Computed values

Formula & Symmetry & Case & Method & Remark & Result \\
\hline
Ba₅ZnCd₅ & Amm2, orthorhombic & - & HSEsol+SOC & - & electronic DOS in a window of about ±0.4 eV centered on the Fermi energy 0.775 states/eV per atom \\
Ba₆RhPd₂Au & R3, rhombohedral & Pt atom occupying a Rh lattice site (Pt_Rh), on 1 of 4 sublattice sites & HSE06 & doubtful: the cells may differ in a second way, such as a distortion that only some of them made, so their differences needn't come from the stated change & electronic DOS in a window of about ±0.4 eV centered on the Fermi energy 0.533 states/eV per atom \\
ZnInAsTe & R3m, rhombohedral & - & optB86b-vdW & doubtful: it includes the strain energy of another functional's geometry & ΔEf -0.3 eV per atom \\
ZnSiO3 & Pnc2 & (010) surface, 7.2 Å film & GGA-PBEsol & - & theoretical minimum vertical band gap 2.791 eV \\
Sc5In3N8 & P4mm & - & MACE-MPA-0+D3(BJ) (machine-learned potential) & - & bulk modulus K 192 GPa \\
CrCuAl₂ & P4/mmm, tetragonal & Ti atom occupying a Cr lattice site (Ti_Cr), on 1 of 8 sublattice sites & r²SCAN & - & electronic DOS in a window of about ±0.4 eV centered on the Fermi energy 0.466 states/eV per atom; DOS spin polarization near EF 3.13 %; cell spin magnetic moment 17.85 μB; largest on-site spin moment 2.876 μB \\
Ti₂MoMn₃ & P4/mmm, tetragonal & (1 1 0) slab, thickness t = 4.2 Å & PET-OMat-S (machine-learned potential) & - & surface energy 2.3 J/m^2 \\
Nb₃Mn₂Co₇ & C2/m, monoclinic & - & optPBE-vdW & - & electronic DOS in a window of about ±0.4 eV centered on the Fermi energy 1.422 states/eV per atom; DOS spin polarization near EF -10.08 %; largest on-site spin moment 2.188 μB \\